| Compound | Space group | System | Method | Remark | Result |
|---|---|---|---|---|---|
| beta-Si$_{3}$N$_{4}$ | P6$_{3}$/m, hexagonal | B$_\text{i}$ defect, charge state +1, free-carrier scattering neglected, defect concentration 1 × 10²⁰ cm⁻³, directionally averaged | HSE06 (partly with r2SCAN force constants) + T-matrix and Boltzmann transport | the same calculation in r2SCAN missed its lab check on dopants that give free carriers; the defect's scattering is probably a little low; this method makes the pure crystal's conductivity far too high; a defect's relative effect may be much too large | reduction in lattice thermal conductivity at 300 K 47 % |
| AlN | - | Hf$_\text{Al}$ defect, charge state +1, free-carrier scattering neglected, defect concentration 1 × 10²⁰ cm⁻³, directionally averaged | HSE06 (partly with r2SCAN force constants) + T-matrix and Boltzmann transport | the same calculation in r2SCAN missed its lab check on dopants that give free carriers; the defect's scattering is probably a little low | reduction in lattice thermal conductivity at 300 K 67 %; 300 K thermal resistivity rise due to defects 5.9 m K/kW |
| InP | - | Nb$_\text{In}$ defect, [defect] = 1×10²⁰ cm⁻³, q = +2, ignoring scattering from mobile carriers | HSE06 (partly with r2SCAN force constants) + T-matrix and Boltzmann transport | the same calculation in r2SCAN missed its lab check on dopants that give free carriers; the defect's scattering is probably a little low; from a small supercell, whose images affect the defect strongly | reduction in lattice thermal conductivity at 300 K 64 %; 300 K thermal resistivity rise due to defects 25 m K/kW |
| GaInZnO$_{4}$ | R3m, rhombohedral | Cr$_\text{Zn}$ defect, ordered structure, charge state +2, 2 unpaired electrons, phonon-carrier scattering neglected, defect concentration 1×10²⁰ cm⁻³, directionally averaged | HSE06 (partly with r2SCAN force constants) + T-matrix and Boltzmann transport | the same calculation in r2SCAN missed its lab check on dopants that give free carriers; the defect's scattering is probably a little low; leaves out scattering by the defect's spin or reorientation; the real, disordered material conducts heat much less well; probably a little high, from the phonon mesh | reduction in lattice thermal conductivity at 300 K 16 %; 300 K thermal resistivity rise due to defects 7.8 m K/kW |
| diamond-cubic Ge | Fd-3m | interstitial Si, neutral, 1e20 defects/cm³ | PBEsol (partly with r2SCAN force constants) + T-matrix and Boltzmann transport | the same calculation in r2SCAN missed its lab check; from a small supercell, whose images affect the defect strongly; the host's gap nearly or wholly closes in this functional | reduction in lattice thermal conductivity at 300 K 44 %; 300 K thermal resistivity rise due to defects 16 m K/kW |
| cubic BN | - | nitrogen monovacancy (V_N), [defect] = 1×10²⁰ cm⁻³, q = +3, ignoring scattering from mobile carriers | r2SCAN + T-matrix and Boltzmann transport | this method missed its lab check on dopants that give free carriers; the defect's scattering is probably a little low; a lower structure may have been missed; this charge state may not be the stable one | reduction in lattice thermal conductivity at 300 K 59 %; 300 K thermal resistivity rise due to defects 1.8 m K/kW |
| zincite (ZnO) | - | B substitutional on Zn, charge +1, no free-carrier scattering, 1e20 defects/cm³, averaged over directions | r2SCAN + T-matrix and Boltzmann transport | this method missed its lab check on dopants that give free carriers; the defect's scattering is probably a little low | reduction in lattice thermal conductivity at 300 K 26 %; 300 K thermal resistivity rise due to defects 7.5 m K/kW |
| GaAs | - | K$_\text{Ga}$ defect, 1×10²⁰ cm⁻³ defects in the -2 charge state, K displaced from the lattice site on relaxation, without phonon–carrier scattering | HSE06 (partly with r2SCAN force constants) + T-matrix and Boltzmann transport | the same calculation in r2SCAN missed its lab check on dopants that give free carriers; the defect's scattering is probably a little low; from a small supercell, whose images affect the defect strongly; rough, as an atom is too loosely held to be harmonic | reduction in lattice thermal conductivity at 300 K 63 %; 300 K thermal resistivity rise due to defects 37 m K/kW |
| GaP | - | Sb$_\text{Ga}$ defect, neutral, defect concentration 1 × 10²⁰ cm⁻³ | r2SCAN + T-matrix and Boltzmann transport | this method missed its lab check; its structure depends on the supercell's size | reduction in lattice thermal conductivity at 300 K 78 %; 300 K thermal resistivity rise due to defects 33 m K/kW |
| Si | - | Ni$_\text{i}$ defect, neutral, defect concentration 1 × 10²⁰ cm⁻³ | HSE06 (partly with r2SCAN force constants) + T-matrix and Boltzmann transport | the same calculation in r2SCAN missed its lab check; rough, as an atom is too loosely held to be harmonic | reduction in lattice thermal conductivity at 300 K 53 %; 300 K thermal resistivity rise due to defects 6.6 m K/kW |
| bixbyite In$_{2}$O$_{3}$ | - | Mg$_\text{In}$ defect, In site with C2 symmetry, charge state -1, free-carrier scattering neglected, defect concentration 1 × 10²⁰ cm⁻³ | HSE06 (partly with r2SCAN force constants) + T-matrix and Boltzmann transport | the same calculation in r2SCAN missed its lab check on dopants that give free carriers; the defect's scattering is probably a little low | reduction in lattice thermal conductivity at 300 K 4.6 %; 300 K thermal resistivity rise due to defects 3.8 m K/kW |
| 3C-SiC | F$\bar{4}$3m, cubic | Cd$_\text{Si}$ defect, [defect] = 1×10²⁰ cm⁻³, q = -2, ignoring scattering from mobile carriers | PBEsol (partly with r2SCAN force constants) + T-matrix and Boltzmann transport | the same calculation in r2SCAN missed its lab check on dopants that give free carriers; the defect's scattering is probably a little low; may not be converged in the phonon mesh; from a small supercell, whose images affect the defect strongly | reduction in lattice thermal conductivity at 300 K 61 %; 300 K thermal resistivity rise due to defects 3.2 m K/kW |
| beta-Ga$_{2}$O$_{3}$ | - | oxygen monovacancy (V_O), 4-fold coordinated O site, charge state 0, defect density 1e20 cm^-3, isotropic average | PBEsol (partly with r2SCAN force constants) + T-matrix and Boltzmann transport | the same calculation in r2SCAN missed its lab check; probably a little high, from the phonon mesh; a lower structure may have been missed; this charge state may not be the stable one | reduction in lattice thermal conductivity at 300 K 18 %; 300 K thermal resistivity rise due to defects 13 m K/kW |
| cubic BAs | - | N$_\text{i}$ defect, [defect] = 1×10²⁰ cm⁻³, q = +1, ignoring scattering from mobile carriers | HSE06 (partly with r2SCAN force constants) + T-matrix and Boltzmann transport | the same calculation in r2SCAN missed its lab check on dopants that give free carriers; from a small supercell, whose images affect the defect strongly; rough, as an atom is too loosely held to be harmonic | reduction in lattice thermal conductivity at 300 K 91 %; 300 K thermal resistivity rise due to defects 6.2 m K/kW |
| C | Fd-3m | Fe on C's site, neutral, 1e20 defects/cm³ | HSE06 (partly with r2SCAN force constants) + T-matrix and Boltzmann transport | the same calculation in r2SCAN missed its lab check; from a small supercell, whose images affect the defect strongly | reduction in lattice thermal conductivity at 300 K 74 %; 300 K thermal resistivity rise due to defects 1.1 m K/kW |
| B3 AlP | - | F$_\text{P}$ defect, charge state 0, off-center F resembling a vacancy-interstitial pair, defect density 1e20 cm⁻³ | HSE06 (partly with r2SCAN force constants) + T-matrix and Boltzmann transport | the same calculation in r2SCAN missed its lab check | reduction in lattice thermal conductivity at 300 K 59 %; 300 K thermal resistivity rise due to defects 14 m K/kW |